Calculated properties

r2SCAN+D3(BJ)-ATM predicts that a (11-20)-oriented BCNa surface (P6_3/mmc, no. 194) (4.2 Å film) has a theoretical band gap of 0.84 eV.

HISS gives a (100)-oriented Fe3Ir8 surface (C2/m, no. 12) (4.1 Å film) a theoretical band gap of 0.00 eV.

rev-vdW-DF2 predicts that a (11-20)-oriented GaSnTi4 surface (P-6m2, no. 187) (9.2 Å film) has a theoretical band gap of 0.00 eV.

EV93 predicts that the (101) surface of Gd2O2Te (I4/mmm) (11.2 Å film) has a theoretical band gap of 0.87 eV.

DFT-PBEsol predicts that a (010)-oriented Cu2S5Sr2U surface (C2/m, no. 12) (3.9 Å film) has a theoretical band gap of 0.31 eV.

hybrid DFT (HSE06) predicts that a (010)-oriented Pb3SSe3Sn surface (Cm, no. 8) (8.5 Å film) has a theoretical band gap of 1.65 eV.

HSE06+D3(BJ) gives GaGeTe3 (P-31m, no. 162) a theoretical band gap of 0.34 eV.

DFT-PBEsol predicts that AsBiS3 (Pnma, no. 62) has a theoretical band gap of 0.81 eV.